Simulation summary

Compound	Space group	System	Theory	Remark	Result
reaction Al(hfac)I2* → Al(hfac)I* + I* on Al-terminated θ-CuAl2(001)	-	hfac: hexafluoroacetylacetonate	rev-vdW-DF2	this method missed its lab check; an adsorbate has partly split; an earlier saddle may be higher; the top lies below the separated reactants or products	activation barrier from the adsorbed reactant -0.04 eV
α-cristobalite SiO2(101) with 4.9 single silanols per nm²	-	reaction O-MoCl4* + SiH4 → O-MoHCl3* + SiH3Cl (ligand swap with a co-reactant; following O-H* + MoCl5 → O-MoCl4* + HCl; the grafted Mo is bonded to one O of the surface), 1.63 nm² cell	rev-vdW-DF2//r2SCAN+rVV10	not checked against measurements	adsorption energy before reaction (negative if bound) -0.11 eV; reaction energy (from the separated reactants to the separated products) 0.20 eV; reaction energy (from the separated reactants to the adsorbed products, before desorption) -0.21 eV; desorption energy of the gaseous product 0.41 eV
hexagonal gallium nitride	-	gallium-site iron neighboring a gallium-site vacancy, charge -3, spin 5/2, about C1 symmetry, nucleus: Ga with 4 N at 1.93 to 1.96 Å, 3.18 Å from the atom with the most spin	PBEsol on HSE06 geometries	-	quadrupole coupling eQVzz/h of ⁶⁹Ga -7.41 MHz; net spin on the atom (in its Voronoi cell) 0.013 electrons
baddeleyite-type hafnium oxide	-	interstitial boron, most stable configuration of each charge state	r2SCAN	not checked against measurements	lowest principal value of the elastic dipole (positive if it expands the crystal) (charge -1, Fermi level at the valence band top) 0.2 eV; middle principal value of the elastic dipole (positive if it expands the crystal) (charge -1, Fermi level at the valence band top) 7.9 eV; highest principal value of the elastic dipole (positive if it expands the crystal) (charge -1, Fermi level at the valence band top) 16.0 eV
a-In-Zn-O (cation ratio In:Zn = 1:1)	-	In atom (bonded to 6 O at 2.09 to 2.28 Å), undefected host, quenched structure no. 3	HSE06 on r2SCAN geometries	such values missed their lab check, which had only other elements; a learned potential made the glass; the sign means little, as η is near 1	quadrupole coupling C_Q of ¹¹⁵In -128 MHz
ZnInGaO4	R3m	Fe on Zn's site, ordered model, charge +2, 4 unpaired electrons, no free-carrier scattering, 1e20 defects/cm³	HSE06 (partly with r2SCAN force constants) + T-matrix and Boltzmann transport	the same calculation in r2SCAN missed its lab check on dopants that give free carriers; the defect's scattering is probably a little low; leaves out scattering by the defect's spin or reorientation; the real, disordered material conducts heat much less well	mean phonon-defect scattering rate from the force-constant change alone (0.5 THz) 0.033 ns⁻¹; mean phonon-defect scattering rate from the force-constant change alone (1 THz) 0.48 ns⁻¹; mean phonon-defect scattering rate from the force-constant change alone (1.5 THz) 2.8 ns⁻¹; mean phonon-defect scattering rate from the force-constant change alone (2 THz) 17 ns⁻¹; mean phonon-defect scattering rate from the force-constant change alone (3 THz) 61 ns⁻¹; mean phonon-defect scattering rate from the force-constant change alone (4 THz) 63 ns⁻¹
Si(100)-(2×1) slab with one NH$_{2}$ at the same end of every dimer in a row and one H at the opposite end	-	Br atom (no bond to the surface; accepting 2 H bonds from N) of reacted HBr (split into Br (with no bond to the surface) and H (on N)), areal coverage of 0.85 per square nanometer	r2SCAN on r2SCAN+rVV10 geometries	other products may be lower	Bader charge of Br (ground state) -0.73 e; Bader charge of Br (with the core hole, counting its charge) 0.04 e; adsorbate's gain of Bader electrons with the core hole (which overstates the charge transfer) 0.23
Si$_{3}$N$_{4}$(0001) (β phase, NH$_{2}$: 6.0 nm⁻², NH: 6.0 nm⁻²)	-	Ta atom (bonded to 5 Cl, and to N of the surface) of intact adsorbed TaCl5, areal coverage of 0.67 per square nanometer	PBEsol ΔSCF on r2SCAN+rVV10 geometries	its lab check passed, but had no case like this; its calibration, in a metal, may not carry over; a bond of the surface opens; less sure, as electrons probably drifted into a level that the hole pulls down; less sure for a transition metal in a compound	core-level Ta 4f7/2 binding energy (from the vacuum level of the adsorbate-free surface, calibrated to one measured line) 29.29 eV